According to r2SCAN+rVV10, the reaction [C2H3O2]* + Mo(CO)6 → [C2H3O2]Mo(CO)5* + CO at a full inhibitor layer of acetic acid (bound by AcOH + OH* → C2H3O2* + H2O; 3.4 per nm²) on amorphous SiO2 with 4.1 OH per nm² (1.45 nm² cell) (remark: not checked against measurements; one patch of a glass that a learned potential made; the slab has a lower form) has a reaction energy (from the separated reactants to the adsorbed products) of 0.21 eV and a reaction energy (from the separated reactants to the separated products) of 0.41 eV. According to rev-vdW-DF2 on r2SCAN+rVV10 geometries, In/1T-HfSe2 monolayer with one upper-face Se monovacancy (one In atom, no substrate) (remark: the same calculation in r2SCAN+rVV10 missed its lab check) has a binding energy (at its deepest site, against the free atom, positive if bound) of 2.15 eV, an energy relative to the free atom (at the transition state for passing through) of 0.65 eV, an energy relative to an adatom on the pristine sheet (at its deepest site) of 0.06 eV and an energy relative to an adatom on the pristine sheet (at the transition state for passing through) of 2.86 eV. At the r2SCAN level, TiN (Fm-3m) (under a constant hydrostatic pressure of 8 GPa, in tension along [111], other stresses relaxed, stress and strain counted from the hydrostatic state) (remark: past the first instability in r2SCAN) shows a true tensile stress (at 35% tensile strain) of 117.2 GPa, a true tensile stress (at 37.5% tensile strain) of 120.2 GPa, a true tensile stress (at 40% tensile strain) of 122.3 GPa, a true tensile stress (at 42.5% tensile strain) of 123.1 GPa, a true tensile stress (at 45% tensile strain) of 122.1 GPa and a true tensile stress (at 47.5% tensile strain) of 119.3 GPa. According to rev-vdW-DF2, a vacancy of Te beside a vacancy of Te in the same plane in free-standing monolayer GaTe (remark: such values missed their lab check) has a transition level above valence band (+1/0) of -0.02 eV, a transition level below conduction band (+1/0) of 1.47 eV, a transition level relative to the vacuum level (+1/0) of -5.52 eV, a transition level above valence band (0/-1) of 1.01 eV, a transition level below conduction band (0/-1) of 0.44 eV and a transition level relative to the vacuum level (0/-1) of -4.49 eV. At the RPBE-D3//r2SCAN+rVV10 level, In(NMe2)3 adsorbed on bare wurtzite ZnO(10-10) (coverage 0.54 per nm², intact) (remark: not checked against measurements; counts from the monomer, though the vapour can be largely dimers) shows an adsorption energy (negative if bound) of -4.23 eV. According to LAK on r2SCAN geometries, a Zn atom (neighbours O at 1.94, 1.94 and 1.98 Å; nearest metal Zn at 2.93 Å; 1.85 Å from the defect) with the most spin in its sphere at an O vacancy (charge +1; the missing O was bonded to 1 In and 3 Zn; nearest metals Zn at 1.9 Å, Zn at 2.0 Å, Zn at 2.4 Å, In at 2.6 Å and Zn at 3.1 Å) in indium zinc oxide (amorphous, 1 In per 3 Zn) (remark: not checked against measurements; a learned potential made the glass; it may ionize in a larger cell; the isotropic part lacks core polarization; this form is never the stable one in HSE06) has an isotropic ⁶⁷Zn hyperfine coupling of 158 MHz, a principal ⁶⁷Zn hyperfine value (smallest in size) of 150 MHz, a principal ⁶⁷Zn hyperfine value (middle in size) of 153 MHz and a principal ⁶⁷Zn hyperfine value (largest in size) of 172 MHz. At the LDA level, rs-AlN with 8.33 cation% Ca and 8.33 cation% Si (stress-free, one quasi-random Al40Ca4Si4N48 cell) (remark: the same calculation in r2SCAN+rVV10 missed its lab check) shows an energy relative to the wurtzite phase of 227.7 meV per formula unit. According to ωB97M-V//ωB97X-D3(BJ), gaseous TaF2⁻ (triplet, anion of: tantalum difluoride) (remark: the singlet is spin-contaminated, so the true gap is probably about twice this; a ground state's spin is unsure) has an electronic energy of the singlet relative to the triplet of 0.32 eV. At the r2SCAN+rVV10 level, the etch step *MoO2Cl + *Cl → MoO2Cl2(g) (the Mo is an adatom, and takes Cl from the terrace) on Mo(110) with 5.4 Cl/nm² on the terrace (1.12 nm² cell) (remark: not checked against measurements; the initial surface has a lower form) shows a reaction energy (to the separated products) of 4.79 eV and a reaction energy (to the adsorbed products, before desorption) of -0.21 eV. According to LAK on r2SCAN geometries, a Ga atom (neighbours O at 1.82, 1.86, 1.87 and 1.90 Å; nearest metal Zn at 2.98 Å; 4.54 Å from the defect) at an O vacancy (charge +1; the missing O was bonded to 1 Ga and 2 Zn; nearest metals Ga at 1.8 Å, Zn at 2.1 Å, Zn at 2.1 Å, Zn at 3.2 Å and Zn at 3.5 Å) in amorphous InGaZnO4 (cooled at 3 K/ps) (remark: not checked against measurements; a learned potential made the glass; the isotropic part lacks core polarization; this form is never the stable one in HSE06) has an isotropic ⁶⁹Ga hyperfine coupling of 79.4 MHz, a principal ⁶⁹Ga hyperfine value (smallest in size) of 76.1 MHz, a principal ⁶⁹Ga hyperfine value (middle in size) of 76.5 MHz and a principal ⁶⁹Ga hyperfine value (largest in size) of 85.5 MHz. At the HSE06-D3//r2SCAN+rVV10 level, HNMe2 adsorbed on hydroxylated bixbyite In2O3(111), with 3.4 bridging OH per nm² (coverage 0.56 per nm², intact) (remark: not checked against measurements) shows an adsorption energy (negative if bound) of -1.34 eV. At the PBE0-D3(BJ)//ωB97X-D3(BJ) level, the gas-phase dissociative ionization e⁻ + AlMe2Cl → AlMeCl⁺ + CH3 + 2 e⁻ (remark: not checked against measurements) shows a thermochemical threshold energy at 0 K of 10.42 eV. According to harmonic transition-state theory on optB88-vdW//rev-vdW-DF2, CH4* → CH3* + H* on Ir(111) at a CH3 precoverage of 7.8 nm⁻² (1.03 nm² cell) (remark: the same calculation in rev-vdW-DF2 missed its lab check on clean surfaces' barriers; the barrier may be too high, as the path starts above the reactants' lowest state) has a log10 of the forward rate constant in s⁻¹ (200 °C) of -11.0, a log10 of the forward rate constant in s⁻¹ (300 °C) of -7.5, a log10 of the forward rate constant in s⁻¹ (400 °C) of -5.0, a log10 of the backward rate constant in s⁻¹ (300 °C, per site at unit coverages) of 7.3 and a log10 of the reaction probability per collision from the gas (300 °C, if the layer doesn't block it) of -18.8. At the LAK on r2SCAN geometries level, an O atom (bonded to 1 In, 1 Ga and 1 Zn at 1.80 to 2.13 Å) in amorphous In-Ga-Zn oxide (In:Ga:Zn = 4:1:1) (defect-free, quenched sample 1) (remark: such values missed their lab check; a learned potential made the glass) shows a quadrupole coupling C_Q of ¹⁷O of 4.34 MHz. At the CCSD(T)//ωB97X-D3(BJ) level, the gas-phase ion-pair formation e⁻ + GeEtCl2 → GeCl2⁻ + C2H5⁺ + e⁻ (remark: not checked against measurements) shows a thermochemical threshold energy at 0 K of 7.84 eV. At the HSE06 level, monoclinic HfO2 (P21/c) shows an on-site force constant of Hf (softest direction) of 24.0 eV/Å², an on-site force constant of Hf (intermediate direction) of 25.2 eV/Å² and an on-site force constant of Hf (stiffest direction) of 25.5 eV/Å². At the ωB97X-D3(BJ) level, gaseous BMe2(OtBu) (name: (tert-butoxy)dimethylborane) shows a B-C distance (center to ligand) of 1.588 Å, a B-O distance of 1.361 Å, a C-B-C angle of 119 degrees, a smallest C-B-O angle of 115 degrees and a largest C-B-O angle of 126 degrees. According to LAK on r2SCAN geometries, an O atom (bonded to 3 In and 1 Ga at 1.92 to 2.33 Å) in indium gallium oxide (amorphous, 3 In per 1 Ga) (defect-free, quenched sample 1) (remark: such values missed their lab check; a learned potential made the glass) has a quadrupole coupling C_Q of ¹⁷O of 0.87 MHz. At the r2SCAN+rVV10 level, an MFM capacitor at V = 0 (film: Pca21 Hf0.5Zr0.5O2 (001), both electrodes: TiN (111) with Ti termination) (8 cation planes thick, ordered alloy, rock-salt TiN strained to fit the film, abrupt single-domain model, polarization counted from cubic fluorite, with Ti in place of all the outermost cations at its top interface, polarized toward the top interface) (remark: not checked against measurements; the film became distorted at an interface) shows an out-of-plane zero-field polarization of the structure in the film's middle (counted from cubic fluorite) of 51.9 μC/cm², an out-of-plane strain in the film's middle (relative to the bulk at the same in-plane lattice) of 0.0 % and a mean out-of-plane polar cation-anion offset in the bulk of 0.29 Å. According to CCSD(T)//ωB97X-D3(BJ), the gas-phase dissociative electron attachment e⁻ + nPrCOOH → CH3CH2CHC(O)OH + H⁻ (parent molecule: butyric acid) (remark: not checked against measurements) has a thermochemical threshold energy at 0 K of 3.28 eV. At the PBE0-D3(BJ)/SMD//B3LYP-D4 level, the reaction Si(CH3)2(OSiH3)2 + H3PO4 → Si(CH3)2(OSiH3)(OP(O)(OH)2) + SiH3(OH) in aqueous solution (undissociated molecules at 1 mol/L in pure water, no explicit solvent) (remark: checked against only a few measurements) shows a Gibbs energy of reaction at 25 °C of 5.4 kJ/mol. According to scalar-relativistic LDA, an isolated neutral Cu–Ag atom pair (lowest electronic state found, classical scattering by the repulsive part of the potential, by centre-of-mass energy) (remark: not checked against measurements) has a momentum-transfer cross section (at 100 eV) of 4.20 Å², a momentum-transfer cross section (at 300 eV) of 2.65 Å², a momentum-transfer cross section (at 1000 eV) of 1.44 Å² and a momentum-transfer cross section (at 3000 eV) of 0.786 Å². According to ωB97M-V/SMD//B3LYP-D4, the aqueous-phase attack of the H2PO4⁻ ion that cleaves the Si–N bond of SiF3-NHSiH3 (a cluster representing silicon nitride) (3 further explicit waters, etchant at 1 mol/L, associative path) (remark: this method missed its lab check; ωB97M-V's Si-N barriers are far below those from measured etch rates) has a gas-phase electronic part of the Gibbs energy barrier at 25 °C of 77.4 kJ/mol, a continuum solvation part of the Gibbs energy barrier at 25 °C of -33.4 kJ/mol, a zero-point part of the Gibbs energy barrier at 25 °C of -7.1 kJ/mol, a thermal enthalpy part of the Gibbs energy barrier at 25 °C of -2.6 kJ/mol and an entropic (-TΔS) part of the Gibbs energy barrier at 25 °C of 5.0 kJ/mol. At the r2SCAN-D4//ωB97X-D3(BJ) level, the Br⁻ + SF2⁺ ion-pair channel of gas-phase SF2Br under electron impact (remark: not checked against measurements) shows a thermochemical threshold energy at 0 K of 7.51 eV.